First-principles data

The initial uptake of RuO4 after the inhibitor butylphosphonic acid (100 Pa; a full layer wherever it stays) on bare TiN(100) versus amorphous SiO2 with 4.1 OH per nm² (precursor at 10 Pa) was studied in transition-state theory on rev-vdW-DF2//r2SCAN+rVV10 (no better than guessing on published processes) (remark: this method missed its lab check on sticking probabilities; first steps on ideal surfaces, not a film's selectivity; one patch of a glass that a learned potential made; the limits are for a further step that takes 1 s or no time; the slab has a lower form; this approach missed its lab check on selectivity; uptake on TiN(100) is rough), where its log₁₀ of uptake rate on TiN(100) over SiO2 (lower limit, 350 °C) equals -2.6 and its log10(r_TiN(100)/r_SiO2) upper bound (350 °C) equals -1.5.